DFT results

- VAu (space group P4/mmm, No. 123): PBEsol+DMFT maximum long-time d-shell magnetic moment in the paramagnetic phase 1.078 μB, largest equal-time local magnetic moment of any d shell 2.251 μB, m*/m_band 2.006
- FeAgO₄ (space group I4̄, No. 82), in the unit cell of RuAgO₄: PBEsol+DMFT maximum long-time d-shell magnetic moment in the paramagnetic phase 0.941 μB, largest equal-time local magnetic moment of any d shell 1.945 μB
- ScTi2Al4 (space group I4/mmm): PBEsol+DMFT maximum long-time d-shell magnetic moment in the paramagnetic phase 0.325 μB, largest equal-time local magnetic moment of any d shell 1.685 μB, m*/m_band 1.199
- MoVB4 (space group P6/mmm): PBEsol+DMFT maximum long-time d-shell magnetic moment in the paramagnetic phase 0.189 μB, largest equal-time local magnetic moment of any d shell 1.774 μB, m*/m_band 1.164
- NbWSSe3 (space group P3m1): PBEsol+DMFT maximum long-time d-shell magnetic moment in the paramagnetic phase 0.231 μB, largest equal-time local magnetic moment of any d shell 1.709 μB, m*/m_band 1.139
- Pd3NiZn2 (space group P4/mmm): PBEsol+DMFT maximum long-time d-shell magnetic moment in the paramagnetic phase 0.760 μB, largest equal-time local magnetic moment of any d shell 1.018 μB, m*/m_band 4.565
- Ti3Nb (space group Cmcm): PBEsol+DMFT maximum long-time d-shell magnetic moment in the paramagnetic phase 0.206 μB, largest equal-time local magnetic moment of any d shell 1.773 μB, m*/m_band 1.198
- VSeTe (space group P3m1, No. 156): PBEsol+DMFT maximum long-time d-shell magnetic moment in the paramagnetic phase 0.993 μB, largest equal-time local magnetic moment of any d shell 2.090 μB, m*/m_band 1.999
- FeSb₂ (space group I4/mcm, No. 140): PBEsol+DMFT maximum long-time d-shell magnetic moment in the paramagnetic phase 1.885 μB, largest equal-time local magnetic moment of any d shell 2.359 μB, m*/m_band 4.571
- RuCu₈ (space group I4/mmm, No. 139): PBEsol+DMFT maximum long-time d-shell magnetic moment in the paramagnetic phase 0.418 μB, largest equal-time local magnetic moment of any d shell 1.491 μB, m*/m_band 1.216
- NiPdAu2Sn8 (space group I4/mmm): PBEsol+DMFT maximum long-time d-shell magnetic moment in the paramagnetic phase 0.050 μB, largest equal-time local magnetic moment of any d shell 0.966 μB, m*/m_band 1.044
- B19 VPt: PBEsol+DMFT maximum long-time d-shell magnetic moment in the paramagnetic phase 0.500 μB, largest equal-time local magnetic moment of any d shell 1.975 μB, m*/m_band 1.499
- Cu3Au-type TiPt₃: PBEsol+DMFT maximum long-time d-shell magnetic moment in the paramagnetic phase 0.102 μB, largest equal-time local magnetic moment of any d shell 1.554 μB, m*/m_band 1.087
- Hf₅Co (space group P4/mmm, No. 123): PBEsol+DMFT maximum long-time d-shell magnetic moment in the paramagnetic phase 0.422 μB, largest equal-time local magnetic moment of any d shell 1.472 μB, m*/m_band 1.183
- WV3S6Te2 (space group P3m1): PBEsol+DMFT maximum long-time d-shell magnetic moment in the paramagnetic phase 0.621 μB, largest equal-time local magnetic moment of any d shell 1.911 μB, m*/m_band 1.575
- CaRhSi₃ (space group I4mm, No. 107): PBEsol+DMFT maximum long-time d-shell magnetic moment in the paramagnetic phase 0.000 μB, largest equal-time local magnetic moment of any d shell 1.099 μB, m*/m_band 1.015